At the DFT (PBEsol) level, Co7Ni5 (Pmm2, No. 25) (+3% [001] uniaxial strain, lateral dimensions fixed) shows a total magnetic moment per atom of 1.23 μB/atom.
According to MACE-MPA-0 (machine-learned potential), ordered K0.5Na0.5TaO3 (Amm2, No. 38) (biaxially strained by +4.5% in the (001) plane) has a cell volume per atom of 13.7 Å^3/atom.